DFT results

Task: estimate the r²SCAN result for In1 Mg3 Y2 (Fmmm, orthorhombic).
Answer: D(EF) 0.68 per eV per atom

Task: estimate the r²SCAN result for La1 Sc2 (C2/m, monoclinic).
Answer: D(EF) 1.30 per eV per atom

Q: What does r²SCAN+U give for O10 Pu1 U4 (R-3m, rhombohedral)?
A: The D(EF) is 0.18 per eV per atom.

Q: What does r²SCAN give for Mo1 Ru6 W1 (P-6m2, hexagonal)?
A: The D(EF) is 0.99 per eV per atom.

Q: What does r²SCAN give for N3 P1 Ti4 (P6_3/mmc, hexagonal)?
A: The D(EF) is 0.28 per eV per atom.

Q: What does r²SCAN give for Cu6 Ge1 In1 (Pmm2, orthorhombic)?
A: The D(EF) is 0.29 per eV per atom.

Q: What does r²SCAN give for Al4 Pd1 Rh1 Sc2 (Amm2, orthorhombic)?
A: The D(EF) is 0.57 per eV per atom.

Q: What does r²SCAN give for Y4ScPd5 (P4/mmm)?
A: The D(EF) is 0.60 per eV per atom.

Task: estimate the r²SCAN result for Ca1 Ga2 Pt1 Rh1 (I-4m2, tetragonal).
Answer: D(EF) 0.37 per eV per atom

Q: What does r²SCAN give for Al4 Cu1 Ni15 (P4/mmm, tetragonal)?
A: The D(EF) is 0.61 per eV per atom.

Task: estimate the r²SCAN result for As2 Au1 Te1 (P2/m, monoclinic).
Answer: D(EF) 0.40 per eV per atom

Q: What does r²SCAN give for Au1 Ir1 Nb1 Zn1 (P4mm, tetragonal)?
A: The D(EF) is 0.43 per eV per atom.